First-principles data

## Ga2AsBr in P-6m2
rev-vdW-DF2 results
crystallographic density Dx: 3.891 g/cc
average distance from each atom to its closest neighbor: 2.607 angstrom
unit-cell parameter a: 4.003 angstrom
unit cell dimension c: 18.10 angstrom
mean distance d_avg of the 3 nearest atoms from the As site: 2.400 angstrom

## cubic CN3Nb4 in Pm-3m
DFT (PBEsol) results
crystallographic density Dx: 8.325 g/cc
average distance from each atom to its closest neighbor: 2.198 angstrom
unit-cell parameter a: 4.395 angstrom
mean distance d_avg of the 6 nearest atoms from the Nb site: 2.198 angstrom